Computed values

compound, space group, case, functional, remark, result, lab value
Mg3ZnS3Se, Pm, -, r2SCAN, -, avg. NN distance at the Mg site (4 neighbors) 2.467 Å, -
trigonal Se, P3221, -2.4% biaxial strain in the (0001) plane, LDA, without LO-TO splitting, highest optical phonon frequency at Γ 193 cm-1, "unstrained Se (trigonal, P3121): highest zone-centre phonon 237 cm⁻¹ (A1 mode, Raman scattering)"